Within HSE06 (partly with r2SCAN force constants) + T-matrix and Boltzmann transport, arsenic on the indium site (As_In) in indium gallium zinc oxide (R3m) (ordered host, 1×10²⁰ defects per cm³ in charge state +2, at 300 K, within the RTA, excluding free-carrier scattering) (remark: the same calculation in r2SCAN missed its lab check on dopants that give free carriers; the defect's scattering is probably a little low; the real, disordered material conducts heat much less well) is found to have a phonon mean-free-path threshold below which 50% of heat conduction occurs of 190 nm.